1. otherwise hydrogen-terminated Si(110) surface, band of the Si-H stretch of SiH bonded to three Si (3 modes per cell) at the reacting site after the step SiH2Cl2(g) → SiHCl2* + H* (at two bonded surface atoms (bare Si and bare Si)), slab model with a cell area of 1.3 nm²: rev-vdW-DF2 (remark: the product may have lower forms) intensity-weighted band center in the harmonic approximation 2086 cm^-1
2. β-Si3N4(0001) with NH2 and NH coverages of 6.0 and 6.0 nm⁻², band of the symmetric N-C stretch of CH3 bonded to N (mixed with the rock of CH3 bonded to N; one mode per cell) at the reacting site after the step N-H* + SiMe2(NMe2)2 → N-SiMe2(NMe2)* + HNMe2, slab model with a cell area of 1.5 nm²: r2SCAN+rVV10 (remark: such values missed their lab check in r2SCAN+rVV10; the product may have lower forms) harmonic wavenumber 991 cm^-1, ω_harm (D in place of H) 841 cm^-1
3. H-saturated Ge(100)-2×1 (two H per dimer, one on each Ge), band of the antisymmetric deformation of CH3 bonded to Si (6 modes per cell) at the reacting site after the step Ge-H* + SiMe3(NMe2) → Ge-SiMe3* + HNMe2, slab model with a cell area of 1.3 nm²: rev-vdW-DF2 (remark: the product may have lower forms) intensity-weighted band center in the harmonic approximation 1399 cm^-1
4. alpha-quartz SiO2 in P3221, B on Si's site next to S on O's site, charge -1, C1 symmetry, local vibrational mode: the 2nd highest of 2, in a phonon gap: HSE06 at r2SCAN's lattice (remark: its lab check passed, but had no case like this; may lie within the host's longitudinal optical band) harmonic wavenumber 922 cm^-1
5. hydroxylated m-HfO2(-111) (2.3 terminal OH and 2.3 μ-OH per nm²), band of the antisymmetric C-H stretch of CH3 bonded to Si (6 modes per cell) at the reacting site after the step O-H* + SiMe3(NMe2) → O-SiMe3* + HNMe2, slab model with a cell area of 1.3 nm²: DFT-PBEsol (remark: such values missed their lab check in r2SCAN+rVV10; the product may have lower forms) intensity-weighted band center in the harmonic approximation 3031 cm^-1
6. monoclinic zirconium dioxide, Cl_O–H_i, charge 0, at a 3-fold site of O, C1 symmetry, local vibrational mode: the 2nd highest of 3: DFT (r2SCAN) harmonic wavenumber 1114 cm^-1, ω_harm (72-site cell, 1 k-point) 1124 cm^-1
7. gaseous ReCl2⁺, quintet, cation of: rhenium dichloride: ωB97X-D3(BJ) ω_1 (harmonic, 3 modes in ascending order) 93 cm^-1, ω_2 (harmonic, 3 modes in ascending order) 475 cm^-1, ω_3 (harmonic, 3 modes in ascending order) 484 cm^-1
8. 4H-silicon carbide, Si_C–V_C, 4H polytype, charge +2, C1 symmetry, local vibrational mode: the highest of 2, in a phonon gap: DFT (r2SCAN) (remark: its lab check passed, but had no case like this) harmonic wavenumber 671 cm^-1, harmonic wavenumber for ²⁸Si → ³⁰Si isotopic substitution at the Si atom of the defect 661 cm^-1
9. zinc oxide, N_i center, charge +1, Cs symmetry, local vibrational mode: the 2nd highest of 2, mostly of atoms other than the defect's N, in a phonon gap: HSE06 at r2SCAN's lattice (remark: its lab check passed, but had no case like this) harmonic wavenumber 344 cm^-1
10. α-aluminum oxide in R-3c, No. 167, N_O–H_i, charge +1, C1 symmetry, local vibrational mode: the highest of 2, mainly a stretch of N-H: RPBE at r2SCAN's lattice harmonic wavenumber 3220 cm^-1
11. gallium nitride, B_Ga center, charge 0, C3v symmetry, local vibrational mode: the 2nd highest of 4, degenerate: PBEsol at r2SCAN's lattice (remark: may lie within the host's longitudinal optical band) harmonic wavenumber 741 cm^-1
12. NH2/H-terminated AlN(10-10) (one NH2 on each surface Al, one H on each surface N), band of the C-H stretch of CH3 bonded to N (the 3rd highest in wavenumber of 3 such; 2 modes per cell) at the reacting site after the step N-H* + Hf(NEtMe)4 → N-Hf(NEtMe)3* + HNEtMe, slab model with a cell area of 0.9 nm²: r2SCAN+rVV10 (remark: noisy force constants; the product may have lower forms) intensity-weighted band center in the harmonic approximation 2879 cm^-1, anharmonic vibrational frequency in the Morse approximation 2750 cm^-1, ω_harm (D in place of H) 2082 cm^-1
13. gaseous WH2Cl⁻, quintet, anion of: chlorodihydridotungsten: ωB97X-D3(BJ) ω_1 (harmonic, 6 modes in ascending order) 231 cm^-1, ω_2 (harmonic, 6 modes in ascending order) 287 cm^-1, ω_3 (harmonic, 6 modes in ascending order) 296 cm^-1, ω_4 (harmonic, 6 modes in ascending order) 593 cm^-1, ω_5 (harmonic, 6 modes in ascending order) 1702 cm^-1, ω_6 (harmonic, 6 modes in ascending order) 1758 cm^-1
14. gaseous BBrI⁺, singlet, cation of: bromoiodoboron: ωB97X-D3(BJ) ω_1 (harmonic, 4 modes in ascending order) 257 cm^-1, ω_2 (harmonic, 4 modes in ascending order) 258 cm^-1, ω_3 (harmonic, 4 modes in ascending order) 284 cm^-1, ω_4 (harmonic, 4 modes in ascending order) 1205 cm^-1
15. IGZO in P2/m, No. 10, Al_Zn center, Ga and Zn ordered in rows, charge +1, Cs symmetry, local vibrational mode: the highest of 2: HSE06 at r2SCAN's lattice (remark: its lab check passed, but had no case like this; may lie within the host's longitudinal optical band) harmonic wavenumber 732 cm^-1
16. hafnium silicate in I41/amd, No. 141, F_O–Si_Hf, charge -1, C1 symmetry, local vibrational mode: the only one, mainly a stretch of Si-F, in a phonon gap: PBEsol at r2SCAN's lattice (remark: its lab check passed, but had no case like this) harmonic wavenumber 796 cm^-1
17. gaseous WSF2⁺, doublet, cation of: difluorosulfidotungsten: ωB97X-D3(BJ) ω_1 (harmonic, 6 modes in ascending order) 67 cm^-1, ω_2 (harmonic, 6 modes in ascending order) 199 cm^-1, ω_3 (harmonic, 6 modes in ascending order) 210 cm^-1, ω_4 (harmonic, 6 modes in ascending order) 642 cm^-1, ω_5 (harmonic, 6 modes in ascending order) 773 cm^-1, ω_6 (harmonic, 6 modes in ascending order) 786 cm^-1
18. gaseous ReS2⁺, triplet, cation of: rhenium disulfide: ωB97X-D3(BJ) (remark: a ground state's spin is unsure) ω_1 (harmonic, 3 modes in ascending order) 202 cm^-1, ω_2 (harmonic, 3 modes in ascending order) 606 cm^-1, ω_3 (harmonic, 3 modes in ascending order) 635 cm^-1
19. gaseous GaF2I, name: difluoroiodogallium: ωB97X-D3(BJ) ω_1 (harmonic, 6 modes in ascending order) 118 cm^-1, ω_2 (harmonic, 6 modes in ascending order) 167 cm^-1, ω_3 (harmonic, 6 modes in ascending order) 183 cm^-1, ω_4 (harmonic, 6 modes in ascending order) 287 cm^-1, ω_5 (harmonic, 6 modes in ascending order) 696 cm^-1, ω_6 (harmonic, 6 modes in ascending order) 727 cm^-1
20. gaseous RuH2Cl, name: chlorodihydridoruthenium: ωB97X-D3(BJ) (remark: a species has a lower, rearranged form) ω_1 (harmonic, 6 modes in ascending order) 422 cm^-1, ω_2 (harmonic, 6 modes in ascending order) 464 cm^-1, ω_3 (harmonic, 6 modes in ascending order) 532 cm^-1, ω_4 (harmonic, 6 modes in ascending order) 746 cm^-1, ω_5 (harmonic, 6 modes in ascending order) 2243 cm^-1, ω_6 (harmonic, 6 modes in ascending order) 2299 cm^-1
21. HfZrO4 in Pc, F on O's site next to interstitial H, polar orthorhombic phase, Hf and Zr in alternate (001) planes, charge 0, at a 3-fold site of O, C1 symmetry, local vibrational mode: the 3rd highest of 3: DFT (r2SCAN) harmonic wavenumber 1066 cm^-1, ω_harm (96-site cell, 1 k-point) 1061 cm^-1
22. gallium arsenide, B_Ga–V_Ga, charge -3, Cs symmetry, local vibrational mode: the 2nd highest of 3: PBEsol at r2SCAN's lattice ω_harm (64-site cell, 1 k-point) 477 cm^-1
23. gaseous CrOBr, name: bromooxochromium: ωB97X-D3(BJ) ω_1 (harmonic, 3 modes in ascending order) 126 cm^-1, ω_2 (harmonic, 3 modes in ascending order) 328 cm^-1, ω_3 (harmonic, 3 modes in ascending order) 1016 cm^-1
24. gaseous GaBr2I⁻, doublet, anion of: dibromoiodogallium: ωB97X-D3(BJ) ω_1 (harmonic, 6 modes in ascending order) 58 cm^-1, ω_2 (harmonic, 6 modes in ascending order) 65 cm^-1, ω_3 (harmonic, 6 modes in ascending order) 91 cm^-1, ω_4 (harmonic, 6 modes in ascending order) 200 cm^-1, ω_5 (harmonic, 6 modes in ascending order) 244 cm^-1, ω_6 (harmonic, 6 modes in ascending order) 256 cm^-1